{"formula": "GdMnSb₂O₈", "sg": "P2, monoclinic", "xc": "HLE17", "maximum spin magnetic moment on a single atom [Bohr magnetons]": 6.659}